DFT results

At the RPBE level, interstitial N at the metastable form of the coincidence interface of NiAl(110) with N-terminated wurtzite AlN(000-1) (solute coverage 1 atom per 0.93 nm², 8:11 coincidence cell, 12.4° rotation, AlN strained 3.7% and -2.7%) (remark: not checked against measurements; an idealized interface, with no sites tried inside the AlN; the clean interface may be only metastable; may depend strongly on the coverage) shows a ΔE_seg for the preferred segregation site, vs an interstitial site in bulk NiAl (<0 = bound) of -1.77 eV. At the RPBE level, S at the asymmetric 52.2° grain boundary (3 -4 0)/(2 -11 10) (Σ75) in CsCl-type NiAl (lowest arrangement found, 3.25 solute atoms per nm²) (remark: not checked against measurements; the solute changed the boundary's structure; counted from an added atom in the bulk, though it's lower there on a host's site) shows a segregation energy from an interstitial site in bulk NiAl (negative if bound) (mean per solute atom) of -4.01 eV.